First-principles data

InGaS2 (#160), +1% uniaxial strain along [0001]
functional: HSE12
theoretical electronic band gap: 2.39 eV

Nb3Ni (#223), on the lattice of Nb3Pt
functional: HSE06
electronic DOS in a window of about ±0.2 eV centered on the Fermi energy: 0.593 states/eV per atom
max. atomic spin moment m_s: 0.000 Bohr magnetons

LiNbO3-type LiTaO3, +0.8% biaxial strain in the (10-10) plane
functional: PET-MAD-S 1.6 (machine-learned potential)
E(ε) − E(0): 1.161 meV per atom
mean in-plane stress (negative in compression): 2.240 GPa

In5Ga2P7 (I-4m2), on the lattice of In5Ga2As7
functional: HSE06
theoretical lowest direct band-gap energy E_dir: 0.869 eV